1. Ca2CuP2Pd in P-6m2, no. 187: HSE06 hybrid DFT (remark: without LO-TO splitting) highest Γ-point phonon frequency 344 1/cm
2. Ta2TiW in Fm-3m, no. 225, same cell size and shape as Ta2WCu: PET-OMat-S (machine-learned potential) (remark: without LO-TO splitting) highest Γ-point phonon frequency 240 1/cm
3. CuHfIrSc in F-43m, no. 216: DFT (PBEsol) (remark: without LO-TO splitting) highest Γ-point phonon frequency 239 1/cm
4. Al3BN4 in P-43m, no. 215: DFT-LDA (remark: without LO-TO splitting) highest Γ-point phonon frequency 774 1/cm
5. HfSbSr in I4/mmm, no. 139: MACE-MPA-0 (machine-learned potential) (remark: without LO-TO splitting) highest Γ-point phonon frequency 136 1/cm
6. Ge3SiSn4 in Cm, no. 8, ε_[001] = +1%, uniaxial: SevenNet-0+D3(BJ) (machine-learned potential) (remark: without LO-TO splitting) highest Γ-point phonon frequency 319 1/cm
7. FeTi5 in P4/mmm, no. 123: MACE-MPA-0 (machine-learned potential) (remark: without LO-TO splitting) highest Γ-point phonon frequency 291 1/cm
8. BiGaO3 in Pcca, no. 54: r2SCAN meta-GGA (remark: without LO-TO splitting) highest Γ-point phonon frequency 739 1/cm
9. Mo2V3 in R-3m, no. 166, ε_[0001] = -0.75%, uniaxial: r2SCAN meta-GGA (remark: without LO-TO splitting) highest Γ-point phonon frequency 278 1/cm
10. C6N4 in P21/c, at 2 GPa: HSE06+D3(BJ) (remark: without LO-TO splitting) highest Γ-point phonon frequency 2402 1/cm
11. F5N2P in P1, no. 1, P = 1.5 GPa: r2SCAN+D3(BJ) (remark: without LO-TO splitting) highest Γ-point phonon frequency 2420 1/cm
12. Au2Se in P-3m1, no. 164: HSE03 (remark: without LO-TO splitting) highest Γ-point phonon frequency 130 1/cm
13. Sr2PtAgN in P4/mmm: PET-OMAD-S (machine-learned potential) (remark: without LO-TO splitting) highest Γ-point phonon frequency 723 1/cm
14. Hf2Sn in Cmmm, +2% biaxial strain in the (100) plane: HSE06 hybrid DFT (remark: without LO-TO splitting) highest Γ-point phonon frequency 173 1/cm
15. AlAsB2P2 in I-4m2, no. 119, under biaxial strain of -1.5% in the (100) plane: DFT (PBEsol) (remark: without LO-TO splitting) highest Γ-point phonon frequency 709 1/cm
16. Ga4AsBi3 in I-42m, on the lattice of Ga4AsSb3: HSE06 hybrid DFT (remark: without LO-TO splitting) highest Γ-point phonon frequency 262 1/cm